LAK on r2SCAN geometries run on amorphous multicomponent oxide with In, Ga and Zn cations in a mole ratio of 4:1:1, In atom (bonded to 6 O; 3.82 Å from the defect) at interstitial H (charge -1; as H on metal; nearest metals In at 1.8 Å, In at 2.0 Å, In at 2.9 Å, In at 3.0 Å and Ga at 3.0 Å) (remark: such values missed their lab check, which had only other elements; a learned potential made the glass; usually not the lowest form at this charge) finished: ¹¹⁵In NMR quadrupolar coupling parameter C_Q = 268 MHz
rev-vdW-DF2 run on NH2 adsorbed on the Rh (211) facet (remark: this method missed its lab check) finished: formation energy relative to NH3(g) and H2(g) = -0.99 eV
RPBE run on Ni2Si in Pnma, jump of one host Ni atom into a neighboring Ni vacancy, 2.54 Å jump with fractional vector -0.5, 0, -0.09, from the 4c Ni site whose nearest neighbor is Si at 2.32 Å to an equivalent one (remark: not checked against measurements) finished: forward hop barrier = 1.20 eV
r2SCAN+rVV10 run on clean Ir(111), reaction TaCl5 → TaCl4* + Cl* (dissociative adsorption), 1.02 nm² supercell finished: zero-point correction to E_a from the adsorbed state = -0.01 eV, ZPE correction to the apparent activation barrier, measured from the separated reactants = 0.01 eV, zero-point vibrational energy (ZPVE) correction to the adsorption energy of the reactant before it reacts = 0.03 eV, ZPE(product) − ZPE(separated reactants) = 0.01 eV
harmonic transition-state theory on optB88-vdW//rev-vdW-DF2 run on cyclo[CCCHCHCCCHCH]* -> CHCHCCCHCHCC* on Al/Ir-terminated IrAl(110) (remark: the same calculation in rev-vdW-DF2 missed its lab check on barriers) finished: 200 °C forward rate constant, log10(k/s⁻¹) = -5.1, 300 °C forward rate constant, log10(k/s⁻¹) = -1.8, 400 °C forward rate constant, log10(k/s⁻¹) = 0.6, log10 k_r (s⁻¹) for the reverse reaction at 300 °C = -2.5
r2SCAN run on vacancy-compensated Gd-doped Pca2₁ Hf0.5Zr0.5O2, Gd on 6.25% of cation sites and vacancies on 1.56% of O sites, coherently strained (111) film, +1% biaxial, disorder represented by one Hf15Zr15Gd2O63 quasirandom cell, single ferroelectric domain, 1-axis long, 3-axis parallel to the fluorite-referenced polarization (remark: not checked against measurements) finished: C44 = 81 GPa, C55 = 67 GPa, C66 = 104 GPa
transition-state theory on optB88-vdW//r2SCAN+rVV10 run on amorphous SiO2 surface with an OH density of 4.1 nm⁻², reaction O-H* + HfCl4 → O-HfCl3* + HCl at a full inhibitor layer of acetic acid (bound by AcOH + OH* → C2H3O2* + H2O; 3.4 per nm²), supercell area 1.45 nm², p_gas = 10 Pa (remark: not checked against measurements; one patch of a glass that a learned potential made; the slab has a lower form; with estimated vibrations) finished: log10 of net reaction events per site per second at 150 °C, disregarding competing reactions = -0.8, log10 of net reaction events per site per second at 250 °C, disregarding competing reactions = 1.2, log10 of net reaction events per site per second at 350 °C, disregarding competing reactions = 1.0
RPBE//r2SCAN+rVV10 run on fluorinated α-Al2O3(0001), with 15.3 F per nm², ligand transfer F* + SiCl4 → Cl* + SiFCl3, which hands Cl to a top Al atom (originally bonded to 3 O and 3 F), 1.37 nm² cell (remark: r2SCAN+rVV10 missed its lab check on barriers; a higher saddle may lie on the way; a surface atom is also pulled from its site) finished: intrinsic activation energy (relative to the adsorbed reactant) = 2.52 eV, transition-state energy relative to the separated reactants = 2.71 eV, backward barrier from the adsorbed product state = 0.87 eV, overall activation barrier including product desorption (maximum energy increase from any state to a subsequent one) = 2.71 eV
transition-state theory on PBE0-D3(BJ) run on gas-phase reaction InEt3 → InHEt2 + C2H4 (remark: not checked against measurements) finished: log10 of the HPL rate constant k∞ in s⁻¹ at 200 °C = -3.4, log10 of the HPL rate constant k∞ in s⁻¹ at 300 °C = -0.6, log10 of the HPL rate constant k∞ in s⁻¹ at 400 °C = 1.4
HSE06 run on Y,Ta-codoped polar orthorhombic ZrO2 (Pca2₁) with 12.5% Y and 12.5% Ta on the cation sites, σ = 0, Zr24Y4Ta4O64 SQS (one configuration), monodomain, direction 1 = longest axis, direction 3 = +P defined from the fluorite structure (remark: not checked against measurements) finished: C11 = 290 GPa, C22 = 380 GPa, C33 = 371 GPa, C23 = 121 GPa, C13 = 79 GPa, C12 = 110 GPa
r2SCAN on r2SCAN+rVV10 geometries run on amorphous SiO2 with one OH group to six Si (modelled as Si36O75H6), one He atom, at one cell's bottleneck, in a ring of 7 Si and 7 O atoms, centred 2.19 Å from the nearest atom of the undisturbed glass, closest contact He to O 2.42 Å (remark: not checked against measurements; the glass is a bond-switching model) finished: percolation barrier for permeation through the glass, measured from the free gas = 0.21 eV, E_a for diffusion (highest transition state on the easiest route through the glass vs. the most stable site) = 0.21 eV
PBE0-D3(BJ)//ωB97X-D3(BJ) run on the gas-phase dissociative ionization e⁻ + GeCl4(py) → GeCl4 + pyridine⁺ + 2 e⁻, py: pyridine (remark: not checked against measurements) finished: thermodynamic threshold energy at 0 K = 9.11 eV
LC-ωPBE-D3(BJ)/SMD//B3LYP-D4 run on attack by H2O2, with retention of its O–O bond, that ruptures the Si–O bond of a Si(OSiH3)(OH)2-OSiH3 cluster representing SiO2 in aqueous medium, associative pathway, 3 additional explicit waters, etchant concentration 1 mol/L (remark: this method missed its lab check) finished: overall free-energy barrier ΔG‡ (25 °C, largest climb from the reactants or any earlier minimum) = 87.7 kJ/mol, decadic logarithm of the Eyring–Polanyi rate per bond in s⁻¹ at 25 °C with etchant at 1 mol dm⁻³ = -2.6
r2SCAN run on diamond cubic elemental silicon, interstitial Zn, neutral charge state finished: d_Zn–Si (4 nearest Si) = 2.45 Å, Zn–Si stretching force constant for the 4 nearest Si neighbors = 4.2 eV/Å², distance from Zn to each of its 5th through 10th closest Si neighbors = 2.75 Å, radial spring constant between zinc and the 5th to 10th closest silicon atoms = 1.5 eV/Å²
r2SCAN on HSE06 geometries run on beta-trisilicon tetranitride, pair made of P at the Si position and O at the N position, charge -1, spin 1/2, on the N site with 3 Si at a mean 1.73 Å, about C1 symmetry, nucleus: N with 3 Si at 1.72 to 1.74 Å, 3.03 Å from the atom with the most spin (remark: this charge is never the stable one; in a test radical the isotropic part was over 25% off the all-electron value) finished: ¹⁴N isotropic hyperfine coupling constant = 5.94 MHz, ¹⁴N anisotropic hyperfine constant b (A∥ = a + 2b) = 1.94 MHz
PBE0-D3(BJ) run on gaseous V(NtBu)(OH)3 finished: molecular dipole moment = 5.01 D, energy of the highest-lying occupied molecular orbital = -7.87 eV, calculated HOMO–LUMO gap = 6.56 eV, zero-point correction = 441.0 kJ/mol, S°(298 K) = 445 J/(mol K), wavenumber of the strongest IR-active mode in the harmonic approximation = 654 cm-1